First-principles data

r²SCAN+rVV10 gives the reaction O-H* + Hf(NMe2)4 → O-Hf(NMe2)3* + HNMe2 (Hf(NMe2)4 = tetrakis(dimethylamido)hafnium) at a full inhibitor layer of butanoic acid (bound by nPrCOOH + OH* → C4H7O2* + H2O; 5.0 per nm²), less one molecule per cell, on OH-terminated amorphous HfO2 (6.7 OH nm⁻²) (surface cell area 1.19 nm²) (remark: not checked against measurements; a surface atom is drawn up, over an unknown barrier; an unconfirmed saddle; one patch of a glass that a learned potential made; the top may be a constrained point on the way into the layer) an apparent activation energy relative to the separated reactants of 0.42 eV, an activation barrier from the adsorbed state of 1.28 eV and an ETS(inhibited) − ETS(uninhibited), each at its best site of 2.48 eV.